Simulation summary

r2SCAN+rVV10 run on RuAl(110)–TiSi(110) interface finished: interfacial distance = 1.83 Å
r2SCAN+rVV10 run on Pd(001)–Pb-terminated PbTiO3(100) interface finished: interfacial distance = 2.29 Å
r2SCAN+rVV10 run on Au(001) on In2O3(11−20) (corundum structure) finished: interfacial distance = 1.96 Å
r2SCAN+rVV10 run on Pb(001)–HfSiO4(100) interface finished: interfacial distance = 2.53 Å
r2SCAN+rVV10 run on Ir(111) on SiC(110) (zinc blende structure) finished: interfacial distance = 1.90 Å
r2SCAN+rVV10 run on RuAl(110)–Si2N2O(110) interface finished: interfacial distance = 1.86 Å
r2SCAN+rVV10 run on Mo(110) on KTaO3(110) (cubic perovskite structure) finished: interfacial distance = 1.38 Å
r2SCAN+rVV10 run on Ni(111)–LiTaO3(10−10) interface finished: interfacial distance = 1.71 Å
r2SCAN+rVV10 run on Ta(110)–BaF2(110) interface finished: interfacial distance = 2.29 Å
r2SCAN+rVV10 run on Zn(0001)–Ti-terminated Ti2AlN(0001) interface finished: interfacial distance = 2.26 Å
r2SCAN+rVV10 run on Na(110)–LaAlO3(11−20) interface finished: interfacial distance = 1.73 Å
r2SCAN+rVV10 run on Zn(0001) on LaGaO3(120) (orthorhombic perovskite structure) finished: interfacial distance = 1.98 Å